Sr2NdCu2GaO7 (Ima2) by r²SCAN+U → shortest Ga–O bond length 1.83 Å, shortest Cu–O bond length 1.95 Å, shortest Nd–O bond length 2.45 Å, shortest Sr–O bond length 2.47 Å
Ba₄GaCN₅ (P2₁/c, #14) by DFT (r2SCAN) → shortest C–N bond length 1.23 Å, shortest Ga–N bond length 1.88 Å, shortest Ba–N bond length 2.65 Å
AlNi₁₄Co (Amm2, #38) by DFT (r2SCAN) → shortest Co–Ni bond length 2.45 Å, dNN(Ni–Ni) 2.46 Å, shortest Ni–Al bond length 2.47 Å
Ca₃Sr₅Ba₂ (C2/m, #12) by DFT (r2SCAN) → shortest Sr–Ca bond length 4.05 Å, dNN(Sr–Sr) 4.05 Å, dNN(Ba–Ba) 4.13 Å, dNN(Ca–Ca) 4.13 Å
Au₅Ta (C2/m, #12) by DFT (r2SCAN) → shortest Ta–Au bond length 2.82 Å, dNN(Au–Au) 2.86 Å
AmPdSr₂O₆ (P2₁/c, #14) by DFT (r2SCAN) → shortest Pd–O bond length 2.02 Å, shortest Am–O bond length 2.15 Å, shortest Sr–O bond length 2.53 Å
BiInTl (P6̄m2, #187) by r²SCAN+rVV10 → shortest In–Bi bond length 3.21 Å, dNN(Tl–Tl) 3.28 Å
Ba₄AsSe₂ (Cmcm, #63) by r²SCAN+rVV10 → shortest Ba–Se bond length 3.21 Å, shortest Ba–As bond length 3.32 Å
BeYbH₄ (C2/c, #15) by DFT (r2SCAN) → shortest Be–H bond length 1.40 Å, shortest Yb–H bond length 2.18 Å
InSr₂As₂ (Cmc2₁, #36) by r²SCAN+rVV10 → shortest In–As bond length 2.70 Å, shortest Sr–As bond length 3.11 Å
AuIrSc₂ (P4/mmm, #123) by DFT (r2SCAN) → shortest Sc–Ir bond length 2.80 Å, shortest Sc–Au bond length 2.93 Å
Al₃ZnZr₅ (P6₃/mcm, #193) by DFT (r2SCAN) → shortest Zr–Al bond length 2.83 Å, shortest Zr–Zn bond length 2.83 Å, dNN(Zr–Zr) 2.89 Å
ZrCuKS₃ (Cmcm, #63) by DFT (r2SCAN) → shortest Cu–S bond length 2.28 Å, shortest Zr–S bond length 2.59 Å, shortest K–S bond length 3.17 Å
Fe₂TlRbBr₈ (P1̄, #2) by r²SCAN+U+rVV10 → shortest Fe–Br bond length 2.35 Å, shortest Tl–Br bond length 3.26 Å, shortest Rb–Br bond length 3.37 Å
C₅H₄CuNS (C2/c, #15) by r²SCAN+rVV10 → shortest H–C bond length 1.08 Å, shortest N–C bond length 1.35 Å, dNN(C–C) 1.38 Å, shortest C–S bond length 1.74 Å, shortest N–Cu bond length 1.97 Å
Zn₂CuSr (R3̄m, #166) by DFT (r2SCAN) → shortest Cu–Zn bond length 2.50 Å, shortest Sr–Zn bond length 3.16 Å
Co₃O₂F₄ (P1̄, #2) by r²SCAN+U → shortest Co–O bond length 1.75 Å, shortest Co–F bond length 1.99 Å
Li2BaZrF8 (I-4) by DFT (r2SCAN) → shortest Li–F bond length 1.91 Å, shortest Zr–F bond length 2.08 Å, shortest Ba–F bond length 2.57 Å
Ga₃ZnSr₆ (P2₁/m, #11) by DFT (r2SCAN) → dNN(Ga–Ga) 2.59 Å, shortest Sr–Ga bond length 3.24 Å, shortest Sr–Zn bond length 3.38 Å
AlGa₂Fe₆ (C2/m, #12) by DFT (r2SCAN) → dNN(Fe–Fe) 2.43 Å, shortest Fe–Ga bond length 2.53 Å, shortest Fe–Al bond length 2.56 Å
Ga₂Dy (P6/mmm, #191) by DFT (r2SCAN) → dNN(Ga–Ga) 2.41 Å, shortest Dy–Ga bond length 3.16 Å
TcKCl₃ (C2/c, #15) by r²SCAN+rVV10 → dNN(Tc–Tc) 2.04 Å, shortest Tc–Cl bond length 2.40 Å, shortest K–Cl bond length 3.06 Å
Rh₄Fe₃Ti (P4/mmm, #123) by DFT (r2SCAN) → shortest Fe–Rh bond length 2.60 Å, shortest Ti–Rh bond length 2.62 Å
C4H16Cl4CuN6 (C2/c) by r²SCAN+rVV10 → shortest N–H bond length 1.01 Å, shortest C–H bond length 1.09 Å, shortest C–N bond length 1.33 Å, shortest Cu–Cl bond length 2.25 Å
La₂O₄ (Amm2, #38) by DFT (r2SCAN) → dNN(O–O) 1.49 Å, shortest La–O bond length 2.37 Å
Hf2RuGa3 (P63/mmc) by DFT (r2SCAN) → dNN(Ga–Ga) 2.56 Å, shortest Ru–Ga bond length 2.59 Å, shortest Hf–Ga bond length 2.97 Å
U₂CaO₇ (R3̄m, #166) by DFT (r2SCAN) → shortest U–O bond length 1.98 Å, shortest Ca–O bond length 2.42 Å
AlNi₄Si₂ (P2₁/m, #11) by DFT (r2SCAN) → shortest Ni–Si bond length 2.27 Å, shortest Ni–Al bond length 2.43 Å
Na3Np3ZrS8 (R-3m) by DFT (r2SCAN) → shortest Zr–S bond length 2.60 Å, shortest Np–S bond length 2.79 Å, shortest Na–S bond length 2.92 Å
La7SnCl12 (R-3) by r²SCAN+rVV10 → shortest La–Cl bond length 2.91 Å, shortest La–Sn bond length 3.23 Å
Pt6ZnSb (Fm-3m) by DFT (r2SCAN) → dNN(Pt–Pt) 2.81 Å, shortest Pt–Sb bond length 2.81 Å, shortest Pt–Zn bond length 2.81 Å
AlCu₃Ba₂Ge₄ (P4̄m2, #115) by DFT (r2SCAN) → shortest Cu–Ge bond length 2.53 Å, shortest Al–Ge bond length 2.61 Å, shortest Ba–Ge bond length 3.34 Å